## BiSb3S6 (Cm)
rev-vdW-DF2 results
remark: doubtful: the cell and its end members may not have kept one structure
Sb2S3–Bi2S3 mixing energy (C2/m endmembers as reference): 6.846 meV per atom